2H-AlN, O–O defect pair (O<sub>N</sub>–O<sub>N</sub>), charge +1, spin 1/2, about Cs symmetry, nucleus: Al with 4 N at 1.88 to 1.90 Å, 5.3 Å from the atom with the most spin
functional: DD-PBE0 on HSE06 geometries
remark: this charge is never the stable one
aluminum-27 nuclear quadrupole coupling eQV_zz/h: -1.60 MHz
integrated spin magnetization in the atom's Voronoi volume: 0.013 electrons